Calculated properties

r²SCAN gives Ta4W3Mo4 in C2/m an average QTAIM charge of Ta of 0.47 e, an average QTAIM charge of W of -0.41 e and an average QTAIM charge of Mo of -0.16 e.
r2SCAN+rVV10 gives orthorhombic BiAg2Te3 in Cmcm, #63 an average QTAIM charge of Ag of 0.22 e, an average QTAIM charge of Bi of 0.72 e and an average QTAIM charge of Te of -0.39 e.